LuAuSi [P63mc]; DFT-PBEsol; minimum optical phonon frequency ω_min at the Γ point (imaginary modes negative) 78.07 cm^-1
WRh [P4/mmm, #123]; PET-OMAD-S (machine-learned potential); Hill-averaged shear modulus GH 140.9 GPa; Young's modulus (Voigt–Reuss–Hill average) 360.7 GPa; C11 557.7 GPa; C12 86.97 GPa; C13 173.8 GPa; C33 478.4 GPa